Simulation summary

PET-OMat-S (machine-learned potential) gives a neutral H_i center in PtAuGa2 in P-3m1, No. 164 (vs. pure elements, 36 atoms/cell) a formation enthalpy of 0.69 eV.

PET-OMat-S (machine-learned potential) predicts that a neutral V_Cr center in Nb2WCrC2 in P4mm, No. 99 (vs. pure elements, 24 atoms/cell) has a formation enthalpy of 2.45 eV.

HSE predicts that a neutral V_Mo center (next to 6 Mo and 2 Ru) in Mo8Ru in I4/mmm, No. 139 (27-site supercell, μ_Ru at the Ru-rich limit) (remark: doubtful: it includes the strain energy of another functional's geometry) has a formation enthalpy of 2.44 eV.

r2SCAN+SOC gives a neutral W vacancy (site 2 of 3) in VW5N6 in P-6m2 (48-atom cell, from the pure elements) (remark: doubtful: it includes the strain energy of another functional's geometry) a formation enthalpy of -2.95 eV.

r²SCAN predicts that a neutral Sb_Sc center (site 2 of 3) in Sc5Sb4Se in Immm, No. 71 (vs. pure elements, 30 atoms/cell) has a formation enthalpy of 3.61 eV.

GGA-PBEsol predicts that a neutral Fr vacancy in Fr2RuF6 in P-3m1 (27-atom cell, from the pure elements) (remark: doubtful: the cell isn't fully relaxed) has a formation enthalpy of 3.48 eV.

r2SCAN+D3(BJ) gives a neutral Te_Br center in SbTeBr in C2/m, No. 12 (vs. pure elements, 36 atoms/cell) a formation enthalpy of 1.41 eV.

SOGGA11 gives a neutral Sc_Hf center in Sc3Hf2ZrN6 in C2/m, No. 12 (vs. pure elements, 36 atoms/cell) (remark: doubtful: it includes the strain energy of another functional's geometry) a formation enthalpy of 0.07 eV.

r2SCAN+rVV10 gives a neutral Sn_Ge center (site 6 of 6) in SnGe3 in R3m, No. 160 (32-site supercell, μ_Ge at the Ge-rich limit) a formation enthalpy of 0.19 eV.

HSE gives a neutral V_Si center (site 1 of 4) in HfTiSi4 in Pmma, No. 51 (vs. pure elements, 48 atoms/cell) (remark: doubtful: it includes the strain energy of another functional's geometry) a formation enthalpy of 0.56 eV.

optPBE-vdW predicts that a neutral Rh-on-Te antisite (site 1 of 2) in La4RhPtTe2 in P2/m (32-atom cell, from the pure elements) (remark: doubtful: it includes the strain energy of another functional's geometry) has a formation enthalpy of 2.54 eV.

GGA-PBEsol predicts that a neutral V_Fe center (4-fold site) in Fe6SiGe2 in P31m, No. 157 (vs. pure elements, 27 atoms/cell) has a formation enthalpy of 0.94 eV.

r²SCAN gives a neutral Rh_Hf center in HfRh2Co in P4/mmm, No. 123 (vs. pure elements, 32 atoms/cell) a formation enthalpy of 3.30 eV.

HSE gives a neutral V_Hf center (next to 3 C and 1 N) in Hf2CN in R3m, No. 160 (vs. pure elements, 28 atoms/cell) (remark: doubtful: it includes the strain energy of another functional's geometry) a formation enthalpy of 5.68 eV.

MS-B86bl predicts that a neutral Sr_Ba center in Ba4SrSn3O12 in Im-3m, No. 229 (vs. pure elements, 40 atoms/cell) (remark: doubtful: it includes the strain energy of another functional's geometry) has a formation enthalpy of 0.31 eV.

rev-vdW-DF2 predicts that a neutral V_Po center in LaPo in Fm-3m, No. 225 (32-site supercell, μ_Po at the Po-rich limit) (remark: doubtful: it includes the strain energy of another functional's geometry) has a formation enthalpy of 3.39 eV.

MS0 predicts that a neutral Al vacancy in Ga3AlP2Sb2 in C2 (32-atom cell, from the pure elements) (remark: doubtful: it includes the strain energy of another functional's geometry) has a formation enthalpy of 3.53 eV.

optB86b-vdW gives a neutral Te_i center in RhTe6Cl3 in R-3c, No. 167 (vs. pure elements, 40 atoms/cell) (remark: doubtful: it includes the strain energy of another functional's geometry) a formation enthalpy of 1.02 eV.

SevenNet-0 (machine-learned potential) gives a neutral O_i center in K4Ta3NbO12 in Im-3m, No. 229 (vs. pure elements, 40 atoms/cell) a formation enthalpy of 1.70 eV.

GGA-PBEsol predicts that a neutral As_Al center (next to 1 As and 3 P) in GaAl6P4As3 in Imm2, No. 44 (vs. pure elements, 28 atoms/cell) has a formation enthalpy of 2.46 eV.

GGA-PBEsol gives a neutral V_Si center (site 2 of 2) in Si2GeN4 in P21/m, No. 11 (vs. pure elements, 28 atoms/cell) (remark: doubtful: the cell isn't fully relaxed) a formation enthalpy of 11.87 eV.

BLYP predicts that a neutral Mo-on-Zr antisite in Ti2ZrMoC4 in R3m (32-atom cell, from the pure elements) (remark: doubtful: it includes the strain energy of another functional's geometry) has a formation enthalpy of 1.61 eV.

GGA-PBEsol predicts that a neutral V_Zn center in Li2MgZnN2 in R3m, No. 160 (vs. pure elements, 24 atoms/cell) has a formation enthalpy of 2.70 eV.

r²SCAN gives a neutral P_S center (site 5 of 6) in NaYP2S6 in P-1, No. 2 (vs. pure elements, 40 atoms/cell) a formation enthalpy of 2.26 eV.

HSE predicts that a neutral Nb-on-Be antisite (12-fold site) in Be12Nb in I4/mmm (52-atom cell, Nb-rich) (remark: doubtful: it includes the strain energy of another functional's geometry) has a formation enthalpy of 3.76 eV.

MACE-MPA-0+D3(BJ) (machine-learned potential) predicts that a neutral S_Pd center in PdSnS in P213, No. 198 (vs. pure elements, 24 atoms/cell) has a formation enthalpy of 0.59 eV.

r²SCAN gives a neutral Mg-on-Zr antisite in MgZr2Sn in I4/mmm (36-atom cell, from the pure elements) a formation enthalpy of 0.55 eV.

vdW-DF2 predicts that a neutral Ni-on-Si antisite (next to 5 Ni, 2 Ru and 6 Si) in RuNi3Si4 in R3 (32-atom cell, from the pure elements) (remark: doubtful: it includes the strain energy of another functional's geometry) has a formation enthalpy of -1.03 eV.

MACE-MPA-0 (machine-learned potential) gives a neutral In_Al center (site 1 of 3) in In3GaAl3P7 in Imm2, No. 44 (vs. pure elements, 28 atoms/cell) a formation enthalpy of 0.82 eV.

GGA-PBEsol predicts that a neutral Sn vacancy in UNi2Sn in Fm-3m (32-atom cell, from the pure elements) has a formation enthalpy of 3.39 eV.

PET-OMAD-S (machine-learned potential) gives a neutral V_Zn center (site 1 of 3) in Y2Au4Zn5 in Fmmm, No. 69 (vs. pure elements, 33 atoms/cell) a formation enthalpy of 1.06 eV.

PET-MAD-S 1.6 (machine-learned potential) predicts that a neutral Se_Te center (next to 2 Mo and 1 W) in a sheet of WMo2Se3Te3 (vs. pure elements, 27 atoms/cell) has a formation enthalpy of -0.76 eV.